DFT results

## V_N + H near the Al<sub>2</sub>O<sub>3</sub>/GaN(0001) interface, Al<sub>2</sub>O<sub>3</sub>/GaN interface 2, nitrogen-polar (000-1) orientation of the GaN, 6.2 Å into the GaN
HISS results
remark: one site in one model; the passivant doesn't stay bonded at the defect; not checked against measurements
energy change upon passivation, with atoms supplied by or released as H<sub>2</sub> molecules and the Fermi energy at the center of the GaN bandgap (negative when exothermic): 0.10 eV

## O vacancy plus H close to the interface between amorphous HfO<sub>2</sub> and a MoS<sub>2</sub> monolayer, at a depth of 1.1 Å in amorphous HfO<sub>2</sub> from interface 1
HSE06+D3(BJ) results
remark: one site in one model; the defect moves or rebonds away from this site; a lower structure may be missing; the passivant doesn't stay bonded at the defect; includes a wider rearrangement of the stack; not checked against measurements
energy of the passivation reaction with H<sub>2</sub> molecules as the atom reservoir, Fermi level at the mid-gap of monolayer MoS<sub>2</sub>, exothermic < 0: -1.32 eV

## S vacancy plus H close to the interface between amorphous SiO<sub>2</sub> and a MoS<sub>2</sub> monolayer, at a depth of 1.5 Å in single-layer MoS<sub>2</sub> from interface 1
HISS results
remark: one site in one model; not checked against measurements
energy of the passivation reaction with H<sub>2</sub> molecules as the atom reservoir, Fermi level at the mid-gap of monolayer MoS<sub>2</sub>, exothermic < 0: -0.61 eV

## O dangling bond (backed by one Al and one H) with added H near the interface of amorphous Al2O3 on monolayer WSe2, at a depth of 1.9 Å in amorphous Al<sub>2</sub>O<sub>3</sub> from interface 2
r2SCAN+rVV10 results
remark: one site in one model; includes a wider rearrangement of the stack; a lower structure may be missing; not checked against measurements
energy of the passivation reaction with H<sub>2</sub> molecules as the atom reservoir, Fermi level at the mid-gap of monolayer WSe<sub>2</sub>, exothermic < 0: -0.55 eV